Computed values

trigonal Al2NP (space group No. 156), Ga_Al center (3-fold site), 1 of 18 replaced
functional: HSE06
calculated gap between filled and empty levels: 0.110 eV

WMoSe3Te (space group P3m1), neutral W vacancy, 24-atom cell
functional: PBE
calculated gap between filled and empty levels: 0.000 eV

trigonal BiSbSe2 (space group No. 156), Se_Bi× center (site 2 of 3), supercell of 36 atoms
functional: PBE0
remark: doubtful: the step to a band edge, which was taken from another method's bands, may not hold here
calculated gap between filled and empty levels: 0.000 eV

orthorhombic LaY3N4 (space group No. 65), V_N× center (next to 1 La and 5 Y), supercell of 32 atoms
functional: PBEsol
remark: doubtful: the moment doesn't fit the electron count, so bands are partly filled on this k-mesh
calculated gap between filled and empty levels: 0.000 eV

Ge5Si (space group P63mc), neutral Ge vacancy (site 5 of 5), 48-atom cell
functional: HSE06
remark: doubtful: the moment doesn't fit the electron count, so bands are partly filled on this k-mesh
calculated gap between filled and empty levels: 0.000 eV
net spin moment of the cell: 0.995 μB
largest spin moment on one atom: 0.170 μB

trigonal In4TeSe2S (space group No. 156), Se_Te× center (site 2 of 2), supercell of 48 atoms
functional: PBE
calculated gap between filled and empty levels: 0.174 eV

Y4Sc2In2SN7 (space group Imm2), far pair
functional: AM05
calculated gap between filled and empty levels: 0.000 eV

rhombohedral SiC4 (space group No. 160), B_C center (site 8 of 8), 1 of 32 replaced
functional: GFN1-xTB (tight binding)
calculated gap between filled and empty levels: 0.000 eV

trigonal Bi5SbSe3Te3 (space group No. 156), Co_Bi center (site 1 of 5), doped with 6.67% cobalt
functional: rVV10
remark: doubtful
calculated gap between filled and empty levels: 0.084 eV

Si-XII, C_Si center (site 2 of 2), biaxial ε_∥ = -1% on (0001), 3.12% C
functional: PBEsol
calculated gap between filled and empty levels: 0.000 eV

trigonal Ga3As2Sb (space group No. 156), Sn_Sb center, 1 of 4 replaced
functional: PBEsol
calculated gap between filled and empty levels: 0.000 eV

hexagonal SiSn (space group No. 187), Pb_Sn center, doped with 5.56% lead
functional: PBEsol
calculated gap between filled and empty levels: 0.000 eV

orthorhombic TiWN2 (space group No. 25)
functional: HSEsol
calculated gap between filled and empty levels: 0.000 eV

trigonal Mo2Se3Te (space group No. 156), Bi_Se center (site 3 of 3), -1.5% biaxial strain in the (0001) plane, 1/12 doping
functional: LDA
calculated gap between filled and empty levels: 0.000 eV

monoclinic GeSi9 (space group No. 8), Cu_i× center, supercell of 30 atoms
functional: LDA
calculated gap between filled and empty levels: 0.000 eV

GeSi5N8 (space group Pm), S substituting for N (site 3 of 8), 1 in 16
functional: PBE0@PBE
calculated gap between filled and empty levels: 2.273 eV
net spin moment of the cell: 1 μB
largest spin moment on one atom: 0.116 μB